Q: What does r2SCAN+rVV10 give for Ga2MoO6 (No. 14)?
A: The total magnetic moment per atom is 0.00 μB per atom.

Q: What does r2SCAN+rVV10 give for BiSb2S5 (No. 166) (remark: the magnetic order is undecided)?
A: The total magnetic moment per atom is 0.02 μB per atom.

Q: What does r2SCAN+U give for BaNi2TiO6 (C2/m)?
A: The total magnetic moment per atom is 0.07 μB per atom.

Task: estimate the r2SCAN+U result for α-PbO2-type MgF2.
Answer: total magnetic moment per atom 0.00 μB per atom

Task: estimate the r2SCAN+U result for TiSbO2 (C2/c).
Answer: total magnetic moment per atom 0.00 μB per atom

Task: estimate the r2SCAN+rVV10 result for YRhO3 (No. 62).
Answer: total magnetic moment per atom 0.00 μB per atom

Q: What does r2SCAN give for SrSn2Se5 (No. 12)?
A: The total magnetic moment per atom is 0.00 μB per atom.

Task: estimate the r2SCAN result for Sc3O4 (Cc).
Answer: total magnetic moment per atom 0.00 μB per atom

Q: What does r2SCAN give for TiMoAl2 (Immm)?
A: The total magnetic moment per atom is 0.00 μB per atom.

Task: estimate the r2SCAN result for BiSi2O4 (P-1).
Answer: total magnetic moment per atom 0.00 μB per atom

Q: What does r2SCAN+rVV10 give for SnIr2O6 (No. 162) (remark: the magnetic order is undecided)?
A: The total magnetic moment per atom is 0.22 μB per atom.

Q: What does r2SCAN give for La2NiCoO6 (R-3)?
A: The total magnetic moment per atom is 0.30 μB per atom.

Q: What does r2SCAN+U+rVV10 give for CrVF8 (No. 3)?
A: The total magnetic moment per atom is 0.00 μB per atom.

Q: What does r2SCAN give for In3C (Pmma)?
A: The total magnetic moment per atom is 0.00 μB per atom.

Q: What does r2SCAN+U give for ScCrF6 (No. 225)?
A: The total magnetic moment per atom is 0.00 μB per atom.

Q: What does r2SCAN give for Cu4O (No. 51)?
A: The total magnetic moment per atom is 0.00 μB per atom.

Task: estimate the r2SCAN result for Hf3TaFe8 (No. 156).
Answer: total magnetic moment per atom 1.27 μB per atom

Task: estimate the r2SCAN+rVV10 result for Mn4Fe3Sb3 (No. 164).
Answer: total magnetic moment per atom 0.00 μB per atom

Q: What does r2SCAN give for MnPdGe2 (No. 11)?
A: The total magnetic moment per atom is 0.00 μB per atom.

Task: estimate the r2SCAN result for FeAl2Ge (No. 11).
Answer: total magnetic moment per atom 0.00 μB per atom

Q: What does r2SCAN give for Ta2ON2 (No. 31)?
A: The total magnetic moment per atom is 0.00 μB per atom.

Task: estimate the r2SCAN result for InGa2Ge3 (No. 38).
Answer: total magnetic moment per atom 0.00 μB per atom

Q: What does r2SCAN+rVV10 give for ScZr3N5 (No. 12)?
A: The total magnetic moment per atom is 0.00 μB per atom.

Q: What does r2SCAN give for Li5BiO (No. 63)?
A: The total magnetic moment per atom is 0.00 μB per atom.